DFT results

Crystal	Case	Method	Remark	Result
(In, Mo) co-doped rutile TiO2 with 2 In and 1 Mo on Ti sites in 8 formula units	lowest-energy ordering found, stress-free Imm2 structure, ideal rutile setting with a ≤ b, clamped single-domain response at 0 K	DFT (LDA)	the same calculation in r2SCAN+rVV10 missed its lab check; the cell is polar, so this may be a frozen ferroelectric's response; undoped rutile TiO2 comes out much too soft	εr along b between E = −1 and +1 MV/cm 57.9; change in b-axis polarization from 0 to 1 MV/cm, for the stiffer sign of the field 5.03 μC cm⁻²; energy storage density at 1 MV/cm along b, in the stiffer direction 2.44 J/cm³; induced polarization along b at 1 MV/cm for the field polarity with the larger response 5.05 μC cm⁻²; energy storage density at 1 MV/cm along b, in the softer direction 2.44 J/cm³
SrGeO3 with the perovskite structure	stress-free I4/mcm reference state, axes apc ≤ bpc ≤ cpc, monodomain at 0 K, fixed-strain boundary conditions	DFT-PBEsol	not checked against measurements; its symmetry isn't settled; the gap is narrow, which makes responses unsure	dielectric constant along c between fields of ±1 MV/cm 23.4; induced polarization along c at 1 MV/cm 1.98 μC cm⁻²; dielectric energy density at an applied field of 1 MV/cm in the c direction 0.99 J/cm³
SrTiO3 (perovskite, 4 f.u. cell, 1 Si in place of Ti)	stress-free P4/m reference state, axes apc ≤ bpc ≤ cpc, monodomain at 0 K, fixed-strain boundary conditions	DFT-PBEsol	the same calculation in r2SCAN+rVV10 missed its lab check; omits the quantum motion that keeps real SrTiO3 non-polar	εr along b between E = −1 and +1 MV/cm 112; induced polarisation along the b axis at 1 MV/cm 9.82 μC cm⁻²; energy storage density at 1 MV/cm along b 4.42 J/cm³
anatase TiO2 with 1 Y for Ti and 1 Ta for Ti in 8 formula units	lowest arrangement found, stress-free, space group P1, the ideal anatase cell's axes a ≤ b, single domain at 0 K and fixed strain	DFT-PBEsol	the same calculation in r2SCAN+rVV10 missed its lab check; the cell is polar, so this may be a frozen ferroelectric's response	a-axis large-signal dielectric constant κ for a ±1 MV/cm field swing 57.0; P(1 MV/cm) − P(0) along a in the stiffer sense 4.95 μC cm⁻²; energy-storage density W at E = 1 MV/cm (E ∥ a, stiffer sense) 2.42 J/cm³; induced polarization along the a axis at 1 MV/cm for the softer field polarity 4.96 μC cm⁻²; energy-storage density W at E = 1 MV/cm (E ∥ a, softer sense) 2.46 J/cm³
anatase TiO2 with 2 Ge for Ti in 8 formula units	one quasi-random cell, stress-free, space group C2/m, the ideal anatase cell's axes a ≤ b, single domain at 0 K and fixed strain	DFT (LDA)	the same calculation in r2SCAN+rVV10 missed its lab check	εr along b between E = −1 and +1 MV/cm 32.7; induced polarisation along the b axis at 1 MV/cm 2.81 μC cm⁻²; energy storage density at 1 MV/cm along b 1.40 J/cm³
a (110) superlattice of rutile TiO2 and ZrO2	2 and 2 cation planes in turn, stress-free, space group P-1, the ideal rutile cell's axes a ≤ b, single domain at 0 K and fixed strain	DFT (LDA)	the same calculation in r2SCAN+rVV10 missed its lab check; undoped rutile TiO2 comes out much too soft	out-of-plane dielectric constant between fields of ±1 MV/cm 50.6; dielectric polarisation induced along the layer normal by a 1 MV cm⁻¹ field 4.39 μC cm⁻²; energy-storage density W at E = 1 MV/cm (E ⊥ layers) 2.19 J/cm³
BiAlO3 with the perovskite structure	stress-free R3c reference state, axes apc ≤ bpc ≤ cpc, monodomain at 0 K, fixed-strain boundary conditions	DFT (LDA)	not checked against measurements; the cell is polar, so this may be a frozen ferroelectric's response	dielectric constant along c between fields of ±1 MV/cm 55.5; dielectric polarization induced by a c-axis bias of 1 MV/cm of the stiffer polarity 4.47 μC cm⁻²; electrostatic energy density stored under a c-axis field of 1 MV/cm in the stiffer sense 2.18 J/cm³; field-induced polarization at 1 MV/cm along c (softer field polarity) 5.17 μC cm⁻²; c-axis energy storage density (ESD) at 1 MV/cm for the softer polarity 2.66 J/cm³
CaTiO3 with the perovskite structure	single-domain P21/m film, (001) orientation, biaxial strain of -1%, a ≤ b in pseudocubic notation, fixed cell at 0 K	DFT (LDA)	the same calculation in r2SCAN+rVV10 missed its lab check; functionals disagree on whether it's polar; r2SCAN+rVV10 overestimates undoped CaTiO3's permittivity	through-thickness large-signal dielectric constant κ for a ±1 MV/cm field swing 191; out-of-plane induced polarization at 1 MV/cm 16.86 μC cm⁻²; out-of-plane energy storage density at 1 MV/cm 5.62 J/cm³
perovskite SrTiO3 with 1 Ba for Sr in 4 formula units	(111) film at -2% biaxial strain, space group Pm, pseudocubic axes a ≤ b ≤ c, single domain at 0 K and fixed strain	r2SCAN+rVV10 with PBEsol's Born charges and ε∞	this method missed its lab check; functionals disagree on how polar it is; for one orientation of the dopants; seems to include a switch that may be irreversible; the cell is polar, so this may be a frozen ferroelectric's response; omits the quantum motion that keeps real SrTiO3 non-polar	through-thickness large-signal dielectric constant κ for a ±1 MV/cm field swing 299; through-thickness polarization induced by a 1 MV/cm field (polarity with the weaker response) 14.78 μC cm⁻²; ESD (1 MV/cm, field normal to film, stiffer sense) 5.45 J/cm³
anatase TiO2 supercell of 12 formula units with 1 Ti replaced by Ba and 1 O vacancy	most stable of the configurations tested, unstressed P1 structure, axes as in ideal anatase with a ≤ b, single-domain constant-strain values at 0 K	r2SCAN+rVV10 with PBEsol's Born charges and ε∞	this method missed its lab check; the anatase cell is partly reconstructed	εr along b between E = −1 and +1 MV/cm 44.5; change in b-axis polarization from 0 to 1 MV/cm, for the stiffer sign of the field 3.71 μC cm⁻²; energy storage density at 1 MV/cm along b, in the stiffer direction 1.84 J/cm³; induced polarization along b at 1 MV/cm for the field polarity with the larger response 3.99 μC cm⁻²; energy storage density at 1 MV/cm along b, in the softer direction 2.01 J/cm³
rutile phase of TiO2	(111) film strained 25% of the way to the lattice of RhO2, space group Cmmm, the ideal rutile cell's axes a ≤ b, single domain at 0 K and fixed strain	DFT (LDA)	the same calculation in r2SCAN+rVV10 missed its lab check; undoped rutile TiO2 comes out much too soft	through-thickness large-signal dielectric constant κ for a ±1 MV/cm field swing 226; out-of-plane induced polarization at 1 MV/cm 19.94 μC cm⁻²; out-of-plane energy storage density at 1 MV/cm 8.79 J/cm³
SrTiO3 (perovskite, 4 f.u. cell, 1 Cd in place of Sr)	stress-free, space group Amm2, pseudocubic axes a ≤ b ≤ c, single domain at 0 K and fixed strain	DFT (LDA)	the same calculation in r2SCAN+rVV10 missed its lab check; functionals disagree on how polar it is; the cell is polar, so this may be a frozen ferroelectric's response; omits the quantum motion that keeps real SrTiO3 non-polar	a-axis large-signal dielectric constant κ for a ±1 MV/cm field swing 186; electric-field-induced polarisation in the a direction at 1 MV/cm 16.36 μC cm⁻²; energy stored per unit volume at 1 MV/cm in the a direction 5.88 J/cm³
rs-MgO (16-f.u. supercell, 2 Mg replaced with Be)	one quasi-random cell, (111) film clamped to the lattice of NbN, space group P1, pseudocubic axes a ≤ b ≤ c, single domain at 0 K and fixed strain	DFT (LDA)	not checked against measurements; r2SCAN+rVV10 misses the rise in permittivity seen in real (Be,Mg)O films	through-thickness large-signal dielectric constant κ for a ±1 MV/cm field swing 11.8; out-of-plane induced polarization at 1 MV/cm 0.96 μC cm⁻²; out-of-plane energy storage density at 1 MV/cm 0.48 J/cm³
SrTiO3 (perovskite, 8 f.u. cell, 7 Sn in place of Ti)	constant-strain, single-domain values at 0 K for one stress-free quasirandom P-1 structure, pseudocubic axes ordered a ≤ b ≤ c	r2SCAN+rVV10 with PBEsol's Born charges and ε∞	not checked against measurements; omits the quantum motion that keeps real SrTiO3 non-polar	a-axis large-signal dielectric constant κ for a ±1 MV/cm field swing 20.6; electric-field-induced polarisation in the a direction at 1 MV/cm 1.74 μC cm⁻²; energy stored per unit volume at 1 MV/cm in the a direction 0.87 J/cm³
SrTiO3 (perovskite, 8 f.u. cell, 1 La in place of Sr, 1 Sc in place of Ti)	one quasi-random cell, stress-free, space group R3, pseudocubic axes a ≤ b ≤ c, single domain at 0 K and fixed strain	DFT (LDA)	the same calculation in r2SCAN+rVV10 missed its lab check; seems to include a switch that may be irreversible; the cell is polar, so this may be a frozen ferroelectric's response; its symmetry isn't settled; omits the quantum motion that keeps real SrTiO3 non-polar	dielectric constant along c between fields of ±1 MV/cm 189; dielectric polarization induced by a c-axis bias of 1 MV/cm of the stiffer polarity 8.06 μC cm⁻²; electrostatic energy density stored under a c-axis field of 1 MV/cm in the stiffer sense 3.54 J/cm³; field-induced polarization at 1 MV/cm along c (softer field polarity) 25.18 μC cm⁻²; c-axis energy storage density (ESD) at 1 MV/cm for the softer polarity 10.33 J/cm³
rutile TiO2 with 2 Sc for Ti and 1 O vacancy in 8 formula units	lowest arrangement found, (101) film clamped to the lattice of MoO2, space group P1, the ideal rutile cell's axes, single domain at 0 K and fixed strain	r2SCAN+rVV10 with PBEsol's Born charges and ε∞	this method missed its lab check; undoped rutile TiO2 comes out much too soft	through-thickness large-signal dielectric constant κ for a ±1 MV/cm field swing 37.4; through-thickness polarization induced by a 1 MV/cm field (polarity with the weaker response) 3.21 μC cm⁻²; ESD (1 MV/cm, field normal to film, stiffer sense) 1.59 J/cm³